Computed values

r2SCAN+rVV10 gives a Na-for-Ge substitution in rhombohedral germanium telluride a Bader charge of the Na atom (defect charge -1) of 0.82 e.
rev-vdW-DF2 predicts that Al(hfac)(CH3) adsorbed on Cu(111) (hfac: hexafluoroacetylacetonate) has a shortest bond from adsorbate Al to surface Cu of 2.59 Å, a Al-C bond length within the adsorbate of 1.96 Å, a longest Al-O bond length within the adsorbate of 1.88 Å, a O-C bond length within the adsorbate of 1.28 Å, a longest C-C bond length within the adsorbate of 1.54 Å and a longest C-F bond length within the adsorbate of 1.36 Å.
CCSD(T)//ωB97X-D3(BJ) predicts that the gas-phase dissociative electron attachment e⁻ + CH2FCF3 → CF3CH2⁻ + F (parent molecule: 1,1,1,2-tetrafluoroethane) (remark: not checked against measurements) has a thermochemical threshold energy at 0 K of 3.27 eV.
a collision-limit estimate on ωB97M(2)//PBE0-D3(BJ) predicts that the gas-phase reaction InMe2(nBu) → InMe2 + nBu (remark: not checked against measurements) has a log10 of an upper bound on the high-pressure rate constant in s⁻¹ (200 °C) of -8.6, a log10 of an upper bound on the high-pressure rate constant in s⁻¹ (300 °C) of -3.6 and a log10 of an upper bound on the high-pressure rate constant in s⁻¹ (400 °C) of -0.2.